Simulation summary

a-SiO2/O-Co(CO)2* with 4.1 OH nm⁻², formed via O-H* + CoCp(CO)2 → O-Co(CO)2* + CpH, H2 adsorbed, 1.45 nm² cell by r2SCAN+rVV10 (remark: one patch of a glass that a learned potential made; the precursor's own reaction is doubtful; the slab has a lower form) => minimum interatomic distance between H of the adsorbed molecule and O of the substrate surface 2.82 angstrom, net Bader charge on the adsorbed molecule 0.00 e
amorphous MoO3 with 4.1 OH per nm² (a model of molybdenum's native oxide), carrying the product of O-H* + Mo(NtBu)2(NMe2)2 → O-Mo(NtBu)2(NMe2)* + HNMe2, H2 adsorbed, 1.46 nm² cell by r2SCAN+rVV10 (remark: one patch of a glass that a learned potential made) => minimum interatomic distance between H of the adsorbed molecule and O of the substrate surface 2.58 angstrom, net Bader charge on the adsorbed molecule 0.00 e